When methoxo(methyl)bis(methylcyclopentadienyl)hafnium adsorbed on 2×1-reconstructed Si(100) with both atoms of each dimer terminated by one Cl apiece (1.18 nm² cell, gas at 10 Pa) is calculated with transition-state theory on rev-vdW-DF2//r²SCAN+rVV10 (remark: not checked against measurements), the log10 θeq of the intact molecule at 250 °C, neglecting reactions is -10.0.

When the reaction Al(iBu)3 → Al(iBu)2* + iBu* (Al(iBu)3 = triisobutylaluminium) at a full inhibitor layer of aniline (bound by aniline → C6H6N* + ½ H2; 2.6 per nm²), less one molecule per cell, on clean Mo(110) surface (1.54 nm² cell, gas at 10 Pa) is calculated with transition-state theory on r²SCAN+rVV10 (remark: not checked against measurements; with estimated vibrations), the Arrhenius activation energy at 250 °C, relative to the adsorbed state is 0.27 eV, the log10 of the pre-exponential factor for the reaction from the adsorbed state in s⁻¹ at 250 °C is 11.9, the base-10 logarithm of the unimolecular rate constant from the adsorbed state in s⁻¹ at 250 °C is 9.3, the log10(k_−1/s⁻¹) for the reverse step at 250 °C is 7.5 and the log10 of the one-way (forward) rate per site in s⁻¹ at 250 °C, with no reverse reaction is 4.2.

When H2 adsorbed on amorphous WO3 with 4.1 OH per nm² (a model of tungsten's native oxide), carrying the product of O-H* + Ru(dmbd)(CO)3 → O-Ru(CO)3(dmbd·H)* (1.46 nm² cell) is calculated with r²SCAN+rVV10 (remark: one patch of a glass that a learned potential made), the change in the cell's dipole moment on adsorption (positive if its positive end points outward) is -0.03 e Å, the zero-point energy correction to the adsorption energy is 0.06 eV and the ΔS_ads^harm at 250 °C, 1 bar is -79 J/(mol K).

When the reaction O-H* + MoO2Cl2 → O-MoO2Cl* + HCl at a full inhibitor layer of (dimethylamino)dimethyl(octyl)silane (bound by SiMe2(nOct)(NMe2) + H* → SiC10H23* + C2H7N; 2.7 per nm²), less one molecule per cell, on amorphous Al2O3 with 7.2 OH/nm² (1.11 nm² cell, gas at 10 Pa) is calculated with transition-state theory on optB88-vdW//r²SCAN+rVV10 (remark: not checked against measurements; from a constrained structure, not a true saddle; one patch of a glass that a learned potential made; the slab has a lower form; the top may be a constrained point on the way into the layer; with estimated vibrations), the base-10 logarithm of the unimolecular rate constant from the adsorbed state in s⁻¹ at 400 °C is 8.7 and the log10 of the reactive sticking probability at 400 °C is -3.8.

When the reaction O-H* + Ru(acac)2(CO)2 → O-Ru(acac)(CO)2* + Hacac (Ru(acac)2(CO)2 = bis(acetylacetonato)dicarbonylruthenium) at a full inhibitor layer of (dimethylamino)trimethylsilane (bound by SiMe3(NMe2) + H* → SiC3H9* + C2H7N; 2.8 per nm²), less one molecule per cell, on amorphous SiO2 with 4.1 OH/nm² (1.45 nm² cell, gas at 10 Pa) is calculated with transition-state theory on rev-vdW-DF2//r²SCAN+rVV10 (remark: not checked against measurements; crowded by its periodic images; from a constrained structure, not a true saddle; one patch of a glass that a learned potential made; the slab has a lower form; the top may be a constrained point on the way into the layer; with estimated vibrations), the Arrhenius activation energy at 250 °C, relative to the adsorbed state is 1.08 eV and the base-10 logarithm of the unimolecular rate constant from the adsorbed state in s⁻¹ at 250 °C is 0.7.

We ran transition-state theory on r²SCAN+rVV10 on the reaction Hf(OtBu)4 → Hf(OtBu)3* + OtBu* (Hf(OtBu)4 = tetrakis(tert-butoxo)hafnium) at a full inhibitor layer of butanethiol (bound by BuSH → C4H9S* + ½ H2; 6.1 per nm²), less one molecule per cell, on clean W(110) surface (1.48 nm² cell, gas at 10 Pa) (remark: not checked against measurements; a surface atom is drawn up, over an unknown barrier; from a constrained structure, not a true saddle; the reference layer relaxed to a lower form; with estimated vibrations) and found that its log10 of the pre-exponential factor for the reaction from the adsorbed state in s⁻¹ at 250 °C is 9.8 and its base-10 logarithm of the unimolecular rate constant from the adsorbed state in s⁻¹ at 250 °C is -51.6.

When the reaction [C6H6N]* + RuCpEt(CO)2 → Et* + [C6H6N]Ru(C5H5)(CO)2 (RuCpEt(CO)2 = dicarbonyl(cyclopentadienyl)(ethyl)ruthenium) at a full inhibitor layer of aniline (bound by aniline → C6H6N* + ½ H2; 4.5 per nm²) on clean TiN(100) (1.78 nm² cell, gas at 10 Pa) is calculated with transition-state theory on optB88-vdW//r²SCAN+rVV10 (remark: not checked against measurements; from a constrained structure, not a true saddle; with estimated vibrations), the base-10 logarithm of the unimolecular rate constant from the adsorbed state in s⁻¹ at 250 °C is -47.6.

When bis(ethylcyclopentadienyl)ruthenium adsorbed on a full inhibitor layer of aniline (bound by aniline + OH* → C6H6N* + H2O; 2.7 per nm²), less one molecule per cell, on amorphous MoO3 with 4.1 OH per nm² (a model of molybdenum's native oxide) (1.46 nm² cell) is calculated with transition-state theory on rev-vdW-DF2//r²SCAN+rVV10 (remark: not checked against measurements; one patch of a glass that a learned potential made; with estimated vibrations), the Arrhenius Ea for molecular desorption at 250 °C is 0.72 eV, the common logarithm of k_des in s⁻¹ for the molecularly adsorbed species leaving intact at 150 °C is 9.6, the common logarithm of k_des in s⁻¹ for the molecularly adsorbed species leaving intact at 250 °C is 11.3 and the common logarithm of k_des in s⁻¹ for the molecularly adsorbed species leaving intact at 350 °C is 12.4.